HCl* + O* → OH* + Cl* on the silicon-terminated (10-12) surface of TaSi2 by optB88-vdW//rev-vdW-DF2 (remark: not checked against measurements; the surface itself rearranges) -> energy change of the surface reaction, each species adsorbed on its own -0.59 eV
clean Si(001)-(2×1), reaction SiH4(g) → SiH3* + H* (dissociative adsorption; SiH3 goes to the P atom and H to the Si atom) at the two atoms of one dimer (bare Si and bare P), 2.36 nm² surface cell by r2SCAN+rVV10 -> ΔZPE‡ (transition state minus adsorbed state) -0.01 eV, ZPE correction to the transition state energy, referenced to the separated reactants 0.03 eV, ΔZPE_ads before reaction 0.03 eV, zero-point correction to ΔE_rxn, from the separated reactants to the product 0.06 eV
the reaction H2O* + I* → HI* + OH* on Rh(111) by optB88-vdW//rev-vdW-DF2 (remark: the same calculation in rev-vdW-DF2 missed its lab check) -> transition-state energy relative to the separately adsorbed reactants 1.94 eV
amorphous HfO2 with 6.7 OH/nm², reaction [C5H7O2]* + Hf(NEtMe)4 → NEtMe* + [C5H7O2]Hf(NEtMe)3* (Hf(NEtMe)4 = tetrakis(ethylmethylamido)hafnium) at a full inhibitor layer of acetylacetone (enol) (bound by Hacac + OH* → C5H7O2* + H2O; 3.3 per nm²), 1.19 nm² supercell by rev-vdW-DF2//r2SCAN+rVV10 (remark: not checked against measurements; a product has no bond to the surface, and might desorb; one patch of a glass that a learned potential made) -> reaction energy with the products still adsorbed, referenced to the separated reactants -0.50 eV
Pca2₁ Hf0.5Zr0.5O2, epitaxially strained to the (111) plane of the polar phase at +3% biaxial strain, in its own lowest-energy orientation, single Hf16Zr16O64 SQS by r2SCAN+rVV10 (remark: not checked against measurements) -> relative energy with respect to the ferroelectric Pca2_1 film 0.0 meV per formula unit
atomic C on the Ru/Si-terminated CsCl-type RuSi(110) surface, 1.4 C atoms/nm², most stable site by rev-vdW-DF2 (remark: this method missed its lab check on pure metals) -> C adsorption energy relative to gas-phase CH4 − 2 H2 (negative = exothermic) 2.27 eV
(10-14)-oriented FeCl2 surface, reaction Fe* + CO(g) → Fe(CO)* at a top Fe atom (originally bonded to 5 Cl), 1.50 nm² surface cell by RPBE//r2SCAN+rVV10 (remark: not checked against measurements; another spin state is close in energy; its electronic state is in doubt) -> energy of reaction for ligand uptake -0.23 eV
H-terminated 4H-SiC(000-1) with bilayer steps, reaction SiH2(g) + H* → SiH3* (insertion in a surface bond) at a surface Si atom at a step's edge, 2.62 nm² surface cell by RPBE//r2SCAN+rVV10 (remark: not checked against measurements) -> activation barrier from the adsorbed state 0.24 eV, reverse barrier 1.56 eV
antipolar Pbca Hf0.5Zr0.5O2 co-doped with 3.12% Ga and 3.12% Sc on the cation sublattice and charge-compensated by 1.56% vacancies on the O sublattice, zero external stress, random alloy modelled by one Hf15Zr15GaScO63 SQS by r2SCAN+rVV10 (remark: not checked against measurements) -> calculated energy band gap (counting any defect levels) 4.16 eV
reaction [Sb(C3H2O4)(OH)(H2O)] + H2O ⇌ [Sb(C3H2O4)(OH)2(H2O)]⁻ + H⁺ in aqueous solution, ligand, in any protonation state: malonate by LC-ωPBE-D3(BJ)/SMD//B3LYP-D4 with no outer waters and a literature proton hydration energy (remark: the same calculation in ωB97M-V/SMD missed its lab check; the method's mean absolute error on like measurements is 4.1 log units) -> acid ionization constant (pK_a) at 25 °C 8.2
aqueous cleavage of the Si-N bond of Si(OH)2-NH in the ring Si(OH)2NH(SiH2NH)2 (a cluster model of silicon nitride) by F⁻, 3 added explicit waters, c(etchant) = 1 mol/L, along the associative path by r2SCAN-D4/SMD//B3LYP-D4 (remark: this method missed its lab check; in ωB97M-V/SMD it lies below a neighboring minimum, so is no barrier from that side) -> ΔG(TS3, Si–N cleavage + H transfer) vs. separated reactants at 25 °C 49.3 kJ mol⁻¹
O vacancy near the amorphous SiO2/amorphous InGaZnO4 interface, 2.2 Å deep in a-InGaZnO4, measured from interface 2 by HISS (remark: one site in one model; shallow levels aren't counted; the defect moves or rebonds away from this site; a lower structure may be missing) -> stable defect charge at EF − EV = 0, with EV that of a-InGaZnO4 2 e, q at EF = E_CBM of amorphous InGaZnO4 0.00 e